First-principles data

When the band of the O-H stretch of hydrogen-bonded OH bonded to two Hf (one mode per cell) at the reacting site before the step OH* + MeSO3H → O3SMe* + H2O on hydroxylated m-HfO₂(-111) with 2.3 terminal and 2.3 bridging OH groups per nm² (in-plane cell area of 1.3 nm²) is calculated with r2SCAN+rVV10, the mean length of the stretching bonds is 0.997 Å, the Cartesian force constant between the bond's two atoms (along the bond) is 34.0 eV/Å² and the hydrogen-bond length from H to O is 1.73 Å.
We ran r2SCAN ΔSCF on r2SCAN+rVV10 geometries on a Cl atom (in CH3AlCl; bonded to Al) of reacted AlMe2Cl (split into CH3AlCl2 (with Cl from the slab, on Cl) and CH3 (on Si)) on α-cristobalite SiO2(101) with 4.9 Cl per nm² (coverage 0.61 per nm²) (remark: not checked against measurements; other products may be lower) and found that its core-level Cl 2p3/2 binding-energy shift (relative to Cl bonded to Al in gaseous AlMe2Cl) is -0.67 eV, its initial-state part of the Cl 2p3/2 shift (relative to Cl bonded to Al in gaseous AlMe2Cl) is 0.00 eV and its final-state (screening) part of the Cl 2p3/2 shift (relative to Cl bonded to Al in gaseous AlMe2Cl) is -0.67 eV.